When O3* → O2* + O* on Cp-precovered Rh(211) (1.7 Cp/nm²) (slab cell with a surface area of 1.78 nm²) is calculated with rev-vdW-DF2 (remark: this method missed its lab check on clean surfaces' barriers; the search may have missed a lower arrangement of the layer; no saddle was found on the path), the maximum energy along the proposed reaction path, relative to the gas-phase reactant is -3.25 eV.
When Ru(CH2CHCHCH2)(CO)3(a) → Ru(CO)3(a) + CH2CHCHCH2(a) on hydrogen-precovered ruthenium (0001) at 10.1 H nm⁻² (slab cell with a surface area of 1.59 nm²) is calculated with RPBE//rev-vdW-DF2 (remark: the barrier may be too high, as the path starts above the reactants' lowest state; the search may have missed a lower arrangement of the layer; no saddle was found on the path), the maximum energy along the proposed reaction path, relative to the gas-phase reactant is -0.16 eV and the ΔE_max of the proposed path (covered − clean surface, gas-phase reference) is 1.15 eV.
We ran r2SCAN+rVV10//rev-vdW-DF2 on the Al(CH3)3* → Al(CH3)2* + CH3* step on Al-terminated Al3Ti(110) already holding 3.6 N(CH3)2* per nm² (slab cell with a surface area of 1.4 nm²) (remark: the same calculation in rev-vdW-DF2 missed its lab check on clean surfaces' barriers; the layer rearranges into a higher form than its reference, and a lower one may exist; the barrier may be far too high, as the top wasn't joined to the reactant; no saddle, as the path falls straight to the products; further bonds break past the saddle) and found that its maximum energy along the proposed reaction path, relative to the gas-phase reactant is 0.40 eV.
We ran r2SCAN+rVV10//rev-vdW-DF2 on the reaction Al(CH3CH(CH2)CH3)3* → Al(CH3CH(CH2)CH3)2* + CH3CH(CH2)CH3* on Al/Sc-terminated Al3Sc(111) precovered with 15.3 Al per nm² (2.03 nm² cell) (remark: the same calculation in rev-vdW-DF2 missed its lab check on clean surfaces' barriers; the surface itself rearranges; the layer rearranges into a higher form than its reference, and a lower one may exist; no saddle, as the path falls straight to the products; the top lies below the separated reactants or products) and found that its maximum energy along the proposed reaction path, relative to the gas-phase reactant is -1.21 eV.
We ran RPBE//rev-vdW-DF2 on PtF6* ⟶ PtF5* + F* on a 5.7 nm⁻² Cl-precovered, Si-terminated PtSi(011) surface (b < a < c) (slab cell with a surface area of 1.58 nm²) (remark: the surface itself rearranges; the layer rearranges into a higher form than its reference, and a lower one may exist; any barrier to entering the layer is left out; no saddle, as the path falls straight to the products; further bonds break past the saddle) and found that its maximum energy along the proposed reaction path, relative to the gas-phase reactant is -2.52 eV.
When the reaction Al(CH3)3* → Al(CH3)2* + CH3* on Al/Ir-terminated IrAl(110) precovered with 2.9 PF3 per nm² (1.02 nm² cell) is calculated with optB88-vdW//rev-vdW-DF2 (remark: the same calculation in rev-vdW-DF2 missed its lab check on clean surfaces' barriers; no saddle, as the path falls straight to the products), the maximum energy along the proposed reaction path, relative to the gas-phase reactant is -1.28 eV.
We ran r2SCAN+rVV10//rev-vdW-DF2 on the reaction Ti(CH3)2Cp2* → Ti(CH3)Cp2* + CH3* on Si-terminated C54-TiSi2(111) precovered with 5.5 I per nm² (slab cell with a surface area of 1.82 nm²) (remark: the same calculation in rev-vdW-DF2 missed its lab check on clean surfaces' barriers; any barrier to entering the layer is left out; no saddle, and the path may rise further) and found that its maximum energy along the proposed reaction path, relative to the gas-phase reactant is -0.59 eV.
When the reaction Al(N(CH3)2)2(EtCp)* → Al(N(CH3)2)2* + (EtCp)* on Al-terminated NiAl(100) is calculated with r2SCAN+rVV10//rev-vdW-DF2 (remark: the same calculation in rev-vdW-DF2 missed its lab check; the barrier may be far too high, as the path may not begin at the reactant's lowest pose; an earlier saddle may be higher; no saddle was found on the path), the maximum energy along the proposed reaction path, relative to the gas-phase reactant is -4.06 eV.